Simulation summary

Q: What does r2SCAN+rVV10 give for an inhibitor layer of p-toluidine (bound by toluidine + OH* → C7H8N* + H2O) on amorphous HfO2 with 6.7 OH per nm² (1.19 nm² cell) (remark: this method missed its lab check on layers' densities and losses; one patch of a glass that a learned potential made; the full layer is unfavourable at 200 °C and 100 Pa)?
A: The coverage at saturation, defined by site exhaustion or by further molecules gaining over 0.5 eV less than the first is 4.2 molecules per nm².

Task: estimate the transition-state theory on optB88-vdW//r2SCAN+rVV10 result for the reaction [C2H5O]* + Mo(cht)(CO)3 → [C2H5O]Mo(cht)(CO)2* + CO (Mo(cht)(CO)3 = tricarbonyl(cycloheptatriene)molybdenum) at a full inhibitor layer of ethanol (bound by EtOH → C2H5O* + ½ H2; 6.7 per nm²) on clean TiN(100) surface (A = 1.78 nm², P = 10 Pa) (remark: not checked against measurements; from a constrained structure, not a true saddle; its electronic state is in doubt; the final products' energy is unknown; with estimated vibrations).
Answer: log10 of the net rate per site in s⁻¹ at 150 °C, for this reaction in the absence of competing ones -54.1, log10 of the net rate per site in s⁻¹ at 250 °C, for this reaction in the absence of competing ones -44.4 and log10 of the net rate per site in s⁻¹ at 350 °C, for this reaction in the absence of competing ones -37.8

Q: What does transition-state theory on rev-vdW-DF2//r2SCAN+rVV10 give for tetrakis(dimethylamido)molybdenum adsorbed on a full inhibitor layer of bis(dimethylamino)dimethylsilane (bound by SiMe2(NMe2)2 + H* → SiC4H12N* + C2H7N; 2.1 per nm²), less one molecule per cell, on a-SiO<sub>2</sub> with a surface OH coverage of 4.1 per nm² (1.45 nm² periodic slab model) (remark: not checked against measurements; one patch of a glass that a learned potential made; the reference layer relaxed to a lower form; the slab has a lower form; with estimated vibrations)?
A: The log10 of the rate constant for non-dissociative desorption in s⁻¹ at 150 °C is 12.2.

Q: What does r2SCAN+rVV10 give for the reaction [C2H4S2]H* + HfCl4 → [C2H4S2]HfCl3* + HCl at a full inhibitor layer of 1,2-ethanedithiol (bound by ethanedithiol → C2H5S2* + ½ H2; 6.1 per nm²) on bare Cu(111) slab (1.48 nm² periodic slab model) (remark: not checked against measurements; an unconfirmed saddle)?
A: The apparent activation energy relative to the separated reactants is 0.16 eV and the E<sub>TS</sub> − E<sub>IS</sub>, with the adsorbed state as initial state (IS) is 0.88 eV.

Q: What does transition-state theory on r2SCAN+rVV10 give for the reaction [C6H5O3P]H* + Ru(EtCp)2 → [C6H5O3P]Ru(EtCp)* + EtCpH (Ru(EtCp)2 = bis(ethylcyclopentadienyl)ruthenium) at a full inhibitor layer of phenylphosphonic acid (bound by PhPO3H2 → PC6H6O3* + ½ H2; 1.9 per nm²) on bare Ru(0001) slab (A = 1.57 nm², P = 10 Pa) (remark: not checked against measurements; from a constrained structure, not a true saddle; the product can fall back, so it assumes a further step that takes 1 s; with estimated vibrations)?
A: The log10 of the net rate per site in s⁻¹ at 150 °C, for this reaction in the absence of competing ones is -5.5, the log10 of the net rate per site in s⁻¹ at 250 °C, for this reaction in the absence of competing ones is -7.1 and the log10 of the net rate per site in s⁻¹ at 350 °C, for this reaction in the absence of competing ones is -6.8.

Q: What does r2SCAN+rVV10 give for the reaction HfCp(NMe2)3 → C11H22HfN3* + H* (by C-H scission; HfCp(NMe2)3 = (cyclopentadienyl)tris(dimethylamido)hafnium) at a full inhibitor layer of (dimethylamino)dimethyl(octyl)silane (bound by SiMe2(nOct)(NMe2) → SiC11H26N* + CH3*; 1.3 per nm²) on bare W(110) slab (1.48 nm² periodic slab model) (remark: an unconfirmed saddle)?
A: The reacting C-H distance at the transition state is 1.65 angstrom, the reacting H-W distance at the transition state is 1.85 angstrom and the reacting C-W distance at the transition state is 2.49 angstrom.